Relaxed structures from a DFT study of Mn on Si's site at the Lomer edge dislocation in Si (Fd-3m)

They can include metastable forms and reference structures, such as a clean host or a free molecule. Learned potentials proposed many of the starting structures, and made any amorphous part.

The defect in the dipole's cell (MnSi559, charge +1, net moment 4 μB), relaxed in r2SCAN:
560
Lattice="19.118 -19.3038 -1.9265 19.1181 19.3038 1.9234 0 0 15.3992" pbc="T T T"
Si 29.317 -4.667 -0.067
Si 19.208 -17.249 0
Si 21.219 -15.866 -0.001
Si 17.402 -15.833 0.005
Si 15.896 -11.685 -0.003
Si 19.632 -11.738 -0.001
Si 23.468 -11.735 -0.001
Si 12.127 -11.563 -0.001
Si 25.445 -10.373 0
Si 10.197 -10.295 0
Si 14.052 -10.296 -0.001
Si 17.783 -10.32 -0.003
Si 21.552 -10.343 -0.002
Si 8.272 -6.473 0
Si 12.111 -6.473 0
Si 15.82 -6.308 -0.002
Si 19.525 -6.191 -0.003
Si 23.397 -6.161 -0.004
Si 27.341 -6.058 -0.004
Si 31.29 -6.06 -0.001
Si 10.192 -5.235 0
Si 6.491 -5.02 0.001
Si 13.895 -5.019 -0.001
Si 17.575 -4.81 -0.002
Si 21.391 -4.802 -0.005
Si 25.285 -4.731 -0.019
Si 33.345 -4.733 -0.017
Si 9.001 -1.241 0
Si 11.381 -1.241 0.001
Si 5.419 -0.761 0.001
Si 14.964 -0.76 -0.001
Si 1.555 -0.705 0.001
Si 18.831 -0.704 -0.001
Si 22.704 -0.661 -0.004
Si 35.925 -0.661 -0.004
Si 26.593 -0.522 -0.023
Si 32.041 -0.522 -0.022
Si 29.317 -3.111 1.84
Si 18.848 -18.594 1.923
Si 17.59 -14.483 1.928
Si 21.399 -14.496 1.924
Si 19.536 -13.103 1.926
Si 23.396 -13.135 1.925
Si 15.826 -12.998 1.923
Si 10.192 -9.015 1.924
Si 14.048 -9.012 1.924
Si 17.782 -8.983 1.922
Si 21.552 -8.951 1.922
Si 25.443 -8.942 1.927
Si 29.314 -8.926 1.92
Si 8.262 -7.747 1.926
Si 12.127 -7.746 1.925
Si 15.894 -7.621 1.924
Si 19.626 -7.559 1.922
Si 23.469 -7.566 1.92
Si 27.364 -7.495 1.922
Si 10.191 -3.991 1.925
Si 6.585 -3.719 1.926
Si 13.797 -3.719 1.924
Si 17.379 -3.454 1.922
Si 21.21 -3.43 1.92
Si 25.163 -3.341 1.912
Si 33.468 -3.344 1.914
Si 8.504 -2.474 1.925
Si 11.878 -2.473 1.925
Si 4.988 -2.094 1.925
Si 15.396 -2.091 1.924
Si 19.196 -2.047 1.923
Si 23.058 -2.016 1.918
Si 35.572 -2.018 1.918
Si 27.05 -1.883 1.888
Si 31.583 -1.884 1.889
Si 7.942 1.899 1.925
Si 12.443 1.899 1.925
Si 3.945 2.024 1.926
Si 16.442 2.023 1.925
Si 20.301 2.052 1.924
Si 24.086 2.108 1.933
Si 34.546 2.11 1.931
Si 27.632 2.463 1.911
Si 31.004 2.463 1.911
Si 10.192 3.115 1.925
Si 6.046 3.347 1.925
Si 14.34 3.345 1.926
Si 18.29 3.436 1.926
Si 22.113 3.468 1.932
Si 25.712 3.712 1.923
Si 32.924 3.712 1.92
Si 29.318 3.983 1.92
Si 8.258 7.484 1.925
Si 12.132 7.483 1.925
Si 16.04 7.566 1.926
Si 19.877 7.563 1.926
Si 23.613 7.617 1.924
Si 27.38 7.741 1.923
Si 10.195 8.925 1.925
Si 14.063 8.928 1.927
Si 17.956 8.957 1.926
Si 21.726 8.982 1.926
Si 25.459 9.007 1.924
Si 23.683 12.994 1.925
Si 16.113 13.139 1.924
Si 19.981 13.109 1.926
Si 18.118 14.499 1.923
Si 21.931 14.491 1.924
Si 19.202 -17.253 3.848
Si 21.214 -15.868 3.847
Si 17.389 -15.845 3.847
Si 15.895 -11.685 3.847
Si 19.634 -11.734 3.848
Si 12.127 -11.563 3.849
Si 10.197 -10.295 3.85
Si 14.052 -10.296 3.849
Si 17.783 -10.32 3.847
Si 21.554 -10.34 3.848
Si 8.271 -6.472 3.85
Si 12.111 -6.472 3.849
Si 15.822 -6.307 3.848
Si 19.529 -6.19 3.846
Si 23.399 -6.162 3.845
Si 27.353 -6.032 3.836
Si 31.276 -6.033 3.837
Si 13.896 -5.019 3.849
Si 17.579 -4.81 3.847
Si 21.397 -4.801 3.845
Si 25.291 -4.734 3.841
Si 33.338 -4.736 3.842
Si 29.315 -4.564 3.814
Si 9.001 -1.241 3.85
Si 14.969 -0.761 3.849
Si 18.842 -0.707 3.848
Si 22.722 -0.669 3.845
Si 35.907 -0.67 3.846
Si 26.67 -0.555 3.835
Si 31.964 -0.555 3.835
Si 7.545 0.55 3.85
Si 12.838 0.549 3.85
Si 3.604 0.671 3.85
Si 16.782 0.67 3.85
Si 20.663 0.709 3.848
Si 24.537 0.763 3.846
Si 34.098 0.765 3.844
Si 28.127 1.238 3.842
Si 30.509 1.237 3.843
Si 25.612 5.013 3.847
Si 33.018 5.014 3.844
Si 29.315 5.226 3.846
Si 27.397 6.466 3.848
Si 31.236 6.466 3.847
Si 17.956 10.349 3.85
Si 25.456 10.292 3.849
Si 16.04 11.735 3.848
Si 23.614 11.682 3.85
Si 12.146 11.806 3.85
Si 22.123 15.847 3.849
Si 18.297 15.87 3.848
Si 20.311 17.255 3.848
Si 23.469 -11.733 3.85
Si 25.446 -10.37 3.852
Si 10.192 -5.235 3.85
Si 6.489 -5.02 3.851
Si 11.381 -1.241 3.85
Si 5.413 -0.762 3.851
Si 1.545 -0.708 3.85
Si 10.193 4.576 3.851
Si 6.172 4.744 3.85
Si 14.216 4.742 3.851
Si 18.109 4.805 3.851
Si 21.92 4.818 3.855
Si 8.232 6.039 3.851
Si 12.155 6.038 3.851
Si 16.11 6.166 3.852
Si 19.973 6.198 3.853
Si 23.687 6.304 3.85
Si 21.726 10.318 3.851
Si 14.067 10.359 3.854
Si 19.881 11.741 3.85
Si 18.848 -18.594 5.774
Si 17.589 -14.483 5.767
Si 21.397 -14.498 5.772
Si 19.536 -13.104 5.769
Si 23.394 -13.138 5.772
Si 15.826 -12.999 5.772
Si 10.192 -9.015 5.774
Si 14.049 -9.011 5.773
Si 17.783 -8.982 5.771
Si 21.554 -8.95 5.772
Si 25.452 -8.928 5.772
Si 29.314 -8.92 5.772
Si 8.262 -7.747 5.775
Si 12.127 -7.746 5.775
Si 15.895 -7.62 5.773
Si 19.629 -7.558 5.772
Si 23.472 -7.562 5.772
Si 27.38 -7.472 5.772
Si 10.191 -3.991 5.775
Si 6.584 -3.719 5.776
Si 13.798 -3.719 5.773
Si 17.381 -3.454 5.772
Si 21.214 -3.432 5.771
Si 25.168 -3.343 5.771
Si 33.463 -3.345 5.773
Si 29.317 -3.112 5.772
Si 8.504 -2.474 5.775
Si 11.878 -2.474 5.775
Si 4.986 -2.094 5.775
Si 15.397 -2.092 5.774
Si 19.199 -2.048 5.773
Si 23.063 -2.019 5.772
Si 35.567 -2.02 5.772
Si 27.063 -1.893 5.772
Si 31.57 -1.893 5.773
Si 7.94 1.898 5.775
Si 12.444 1.898 5.774
Si 3.941 2.023 5.775
Si 16.446 2.022 5.774
Si 20.308 2.049 5.773
Si 24.109 2.089 5.773
Si 34.523 2.092 5.771
Si 27.631 2.465 5.772
Si 31.004 2.465 5.772
Si 10.192 3.114 5.774
Si 6.044 3.346 5.774
Si 14.341 3.344 5.775
Si 18.294 3.433 5.775
Si 22.126 3.456 5.775
Si 25.713 3.714 5.774
Si 32.923 3.715 5.771
Si 29.318 3.984 5.772
Si 8.258 7.487 5.775
Si 12.131 7.486 5.775
Si 16.039 7.568 5.778
Si 19.874 7.567 5.775
Si 23.614 7.617 5.774
Si 27.381 7.74 5.773
Si 10.195 8.931 5.774
Si 14.061 8.932 5.779
Si 17.954 8.96 5.775
Si 21.726 8.981 5.776
Si 25.459 9.007 5.774
Si 23.681 12.995 5.774
Si 16.111 13.138 5.773
Si 19.977 13.11 5.774
Si 18.112 14.5 5.773
Si 21.927 14.491 5.774
Si 19.207 -17.25 7.697
Si 21.218 -15.867 7.697
Si 17.402 -15.833 7.69
Si 15.895 -11.685 7.697
Si 19.632 -11.738 7.696
Si 23.468 -11.734 7.694
Si 12.127 -11.563 7.698
Si 25.446 -10.37 7.693
Si 10.197 -10.295 7.699
Si 14.052 -10.296 7.698
Si 17.783 -10.32 7.696
Si 21.552 -10.343 7.696
Si 8.271 -6.472 7.7
Si 12.111 -6.472 7.699
Si 15.822 -6.307 7.697
Si 19.529 -6.19 7.697
Si 23.399 -6.162 7.699
Si 27.353 -6.032 7.708
Si 31.276 -6.033 7.709
Si 10.192 -5.235 7.7
Si 6.489 -5.02 7.7
Si 13.896 -5.019 7.698
Si 17.579 -4.81 7.697
Si 21.397 -4.801 7.698
Si 25.291 -4.734 7.702
Si 33.338 -4.736 7.704
Si 29.315 -4.564 7.731
Si 9.001 -1.241 7.699
Si 11.381 -1.241 7.7
Si 5.413 -0.762 7.7
Si 14.969 -0.761 7.698
Si 1.544 -0.708 7.7
Si 18.842 -0.707 7.698
Si 22.722 -0.669 7.698
Si 35.907 -0.67 7.699
Si 26.67 -0.555 7.709
Si 31.964 -0.555 7.709
Si 7.545 0.549 7.699
Si 12.838 0.549 7.699
Si 3.604 0.67 7.7
Si 16.782 0.67 7.699
Si 20.663 0.709 7.699
Si 24.537 0.763 7.701
Si 34.098 0.765 7.699
Si 28.127 1.238 7.701
Si 30.509 1.237 7.701
Si 10.193 4.575 7.699
Si 6.172 4.744 7.698
Si 14.216 4.742 7.699
Si 18.11 4.803 7.699
Si 21.92 4.818 7.693
Si 25.612 5.012 7.7
Si 33.018 5.014 7.697
Si 29.315 5.226 7.698
Si 8.232 6.039 7.699
Si 12.154 6.038 7.699
Si 16.112 6.163 7.699
Si 19.973 6.197 7.697
Si 23.687 6.303 7.7
Si 27.397 6.466 7.697
Si 31.236 6.466 7.697
Si 21.724 10.319 7.7
Si 25.455 10.292 7.698
Si 14.057 10.375 7.699
Si 17.954 10.35 7.7
Si 16.037 11.738 7.7
Si 19.879 11.742 7.7
Si 23.612 11.682 7.699
Si 12.129 11.831 7.699
Si 22.12 15.847 7.699
Si 18.293 15.869 7.699
Si 20.308 17.253 7.698
Si 18.86 -18.592 9.623
Si 17.589 -14.484 9.621
Si 21.399 -14.496 9.621
Si 19.536 -13.104 9.621
Si 23.396 -13.135 9.62
Si 15.827 -12.998 9.622
Si 10.192 -9.016 9.624
Si 14.048 -9.012 9.622
Si 17.782 -8.983 9.621
Si 21.551 -8.952 9.621
Si 25.443 -8.943 9.617
Si 29.313 -8.926 9.624
Si 8.262 -7.747 9.624
Si 12.126 -7.747 9.624
Si 15.894 -7.621 9.622
Si 19.626 -7.559 9.621
Si 23.468 -7.567 9.623
Si 27.363 -7.496 9.622
Si 10.191 -3.991 9.624
Si 6.585 -3.72 9.625
Si 13.797 -3.719 9.623
Si 17.379 -3.454 9.621
Si 21.21 -3.431 9.623
Si 25.163 -3.341 9.631
Si 33.468 -3.344 9.632
Si 8.504 -2.474 9.624
Si 11.878 -2.474 9.624
Si 4.988 -2.094 9.625
Si 15.396 -2.091 9.623
Si 19.196 -2.047 9.624
Si 23.058 -2.017 9.627
Si 35.572 -2.018 9.627
Si 7.941 1.899 9.623
Si 12.443 1.898 9.623
Si 3.945 2.024 9.623
Si 16.442 2.023 9.623
Si 20.302 2.052 9.622
Si 24.086 2.108 9.612
Si 34.546 2.109 9.612
Si 27.631 2.462 9.633
Si 31.003 2.463 9.633
Si 10.192 3.115 9.623
Si 6.046 3.346 9.623
Si 14.34 3.344 9.624
Si 18.291 3.434 9.624
Si 22.113 3.468 9.618
Si 25.712 3.711 9.625
Si 32.924 3.712 9.622
Si 29.318 3.983 9.624
Si 8.258 7.487 9.623
Si 12.131 7.486 9.623
Si 16.039 7.567 9.621
Si 19.877 7.563 9.623
Si 23.613 7.617 9.624
Si 27.38 7.74 9.622
Si 10.194 8.931 9.624
Si 14.061 8.932 9.62
Si 17.955 8.957 9.623
Si 21.726 8.981 9.624
Si 25.458 9.007 9.623
Si 23.681 12.995 9.624
Si 16.111 13.138 9.626
Si 19.977 13.11 9.625
Si 18.112 14.5 9.626
Si 21.927 14.491 9.624
Si 29.317 -3.111 9.705
Si 27.05 -1.883 9.656
Si 31.583 -1.884 9.656
Si 19.209 -17.248 11.548
Si 21.22 -15.865 11.547
Si 17.399 -15.836 11.547
Si 15.896 -11.685 11.547
Si 19.632 -11.738 11.547
Si 23.468 -11.735 11.546
Si 12.127 -11.563 11.548
Si 25.445 -10.374 11.545
Si 10.197 -10.295 11.549
Si 14.052 -10.296 11.548
Si 17.784 -10.32 11.546
Si 21.552 -10.343 11.547
Si 8.272 -6.473 11.549
Si 12.111 -6.473 11.548
Si 15.82 -6.308 11.547
Si 19.525 -6.191 11.545
Si 23.397 -6.162 11.547
Si 27.34 -6.059 11.547
Si 31.29 -6.06 11.548
Si 10.192 -5.236 11.549
Si 6.491 -5.02 11.55
Si 13.895 -5.019 11.548
Si 17.575 -4.81 11.547
Si 21.391 -4.802 11.548
Si 9.001 -1.241 11.549
Si 11.381 -1.241 11.549
Si 5.418 -0.761 11.549
Si 14.964 -0.76 11.547
Si 1.555 -0.706 11.549
Si 18.831 -0.704 11.546
Si 22.704 -0.661 11.548
Si 35.925 -0.662 11.549
Si 7.548 0.55 11.549
Si 12.835 0.55 11.549
Si 3.611 0.672 11.549
Si 16.776 0.672 11.549
Si 20.652 0.711 11.548
Si 24.504 0.791 11.533
Si 34.13 0.791 11.532
Si 10.193 4.575 11.548
Si 6.172 4.744 11.547
Si 14.215 4.742 11.548
Si 18.108 4.805 11.548
Si 21.92 4.817 11.547
Si 25.61 5.012 11.549
Si 33.02 5.014 11.546
Si 29.315 5.23 11.547
Si 8.232 6.039 11.547
Si 12.155 6.038 11.548
Si 16.11 6.166 11.547
Si 19.974 6.197 11.549
Si 23.686 6.304 11.55
Si 27.396 6.467 11.547
Si 31.238 6.467 11.546
Si 17.957 10.348 11.549
Si 21.725 10.318 11.549
Si 25.456 10.291 11.547
Si 14.066 10.36 11.545
Si 19.881 11.741 11.549
Si 23.613 11.681 11.548
Si 12.145 11.807 11.549
Si 22.123 15.847 11.549
Si 20.311 17.254 11.549
Si 25.284 -4.731 11.562
Si 29.315 -4.667 11.612
Si 33.345 -4.733 11.563
Si 26.592 -0.521 11.566
Si 32.04 -0.523 11.568
Si 28.122 1.217 11.553
Si 30.514 1.217 11.553
Si 16.04 11.735 11.551
Si 18.297 15.87 11.551
Si 18.86 -18.591 13.473
Si 17.589 -14.484 13.473
Si 21.399 -14.496 13.472
Si 19.536 -13.104 13.473
Si 23.396 -13.135 13.472
Si 15.827 -12.998 13.472
Si 10.192 -9.015 13.474
Si 14.048 -9.012 13.473
Si 17.782 -8.983 13.471
Si 21.551 -8.952 13.471
Si 25.443 -8.944 13.472
Si 29.313 -8.933 13.472
Si 8.262 -7.747 13.475
Si 12.126 -7.746 13.474
Si 15.894 -7.621 13.473
Si 19.627 -7.559 13.471
Si 23.469 -7.567 13.472
Si 27.364 -7.503 13.472
Si 10.191 -3.992 13.474
Si 6.59 -3.721 13.475
Si 13.792 -3.72 13.473
Si 17.364 -3.455 13.471
Si 21.177 -3.43 13.471
Si 25.104 -3.307 13.471
Si 33.528 -3.31 13.473
Mn 29.318 -2.956 13.472
Si 8.507 -2.474 13.474
Si 11.876 -2.473 13.475
Si 4.997 -2.093 13.475
Si 15.387 -2.091 13.473
Si 19.175 -2.047 13.473
Si 23.015 -2.022 13.472
Si 35.616 -2.024 13.472
Si 26.961 -1.86 13.471
Si 31.672 -1.862 13.473
Si 7.942 1.899 13.474
Si 12.443 1.899 13.474
Si 3.946 2.025 13.474
Si 16.441 2.023 13.473
Si 20.3 2.054 13.472
Si 24.089 2.104 13.472
Si 34.543 2.106 13.471
Si 27.635 2.464 13.472
Si 31 2.465 13.471
Si 10.192 3.115 13.474
Si 6.047 3.347 13.473
Si 14.339 3.345 13.474
Si 18.289 3.436 13.474
Si 22.116 3.465 13.474
Si 25.713 3.71 13.474
Si 32.923 3.711 13.47
Si 29.318 3.988 13.472
Si 8.258 7.484 13.473
Si 12.132 7.483 13.473
Si 16.04 7.566 13.473
Si 19.877 7.563 13.474
Si 23.612 7.617 13.474
Si 27.38 7.74 13.472
Si 10.195 8.924 13.474
Si 14.062 8.928 13.472
Si 17.955 8.957 13.474
Si 21.725 8.982 13.475
Si 25.458 9.008 13.473
Si 23.683 12.994 13.473
Si 16.113 13.139 13.475
Si 19.981 13.109 13.473
Si 18.118 14.499 13.476
Si 21.931 14.491 13.474
Si 7.548 0.551 15.399
Si 12.835 0.551 15.399
Si 3.611 0.672 15.4
Si 16.776 0.672 15.4
Si 20.651 0.712 15.399
Si 24.504 0.791 15.413
Si 34.13 0.792 15.411
Si 28.122 1.217 15.39
Si 30.514 1.217 15.391
Si 10.193 4.575 15.399
Si 6.172 4.743 15.399
Si 14.216 4.742 15.399
Si 18.108 4.805 15.399
Si 21.92 4.817 15.4
Si 25.61 5.012 15.397
Si 33.02 5.014 15.394
Si 29.315 5.23 15.396
Si 8.232 6.038 15.399
Si 12.155 6.037 15.399
Si 16.11 6.166 15.4
Si 19.974 6.197 15.4
Si 23.686 6.304 15.399
Si 27.396 6.467 15.398
Si 31.238 6.467 15.397
Si 17.957 10.348 15.399
Si 21.725 10.319 15.399
Si 25.455 10.291 15.398
Si 14.066 10.357 15.399
Si 16.04 11.734 15.399
Si 19.881 11.742 15.399
Si 23.613 11.682 15.399
Si 12.144 11.8 15.399
Si 22.137 15.846 15.399
Si 18.331 15.871 15.399
Si 20.332 17.255 15.398
